DFT results

Q: What does rSCAN give for KHBr2 (I4/mcm) (+1.5% shear strain between [001] and [100])?
A: The CBM effective mass is 0.35 mₑ.

Task: estimate the PBEsol result for Ti2Si5C7 (R3m) (-2.25% biaxial strain in the (0001) plane).
Answer: CBM effective mass 0.57 mₑ

Q: What does r²SCAN give for Ta2MoO8 (Cmm2) (at 10 GPa) (remark: doubtful)?
A: The CBM effective mass is 0.59 mₑ.

Task: estimate the rVV10 result for PbSnS2 (Amm2) (+2% biaxial strain in the (001) plane).
Answer: CBM effective mass 0.16 mₑ

Q: What does r²SCAN give for SrCaW2O8 (I-4) (remark: doubtful)?
A: The CBM effective mass is 3.41 mₑ.

Q: What does rVV10 give for C4H6Cl10Ge4 (P-1)?
A: The CBM effective mass is 1.56 mₑ.

Task: estimate the HSE06 result for CdSiN2 (I-42d) (+2.4% biaxial strain in the (001) plane).
Answer: CBM effective mass 0.33 mₑ

Q: What does r²SCAN give for In2SrO4 (Ama2)?
A: The CBM effective mass is 0.33 mₑ.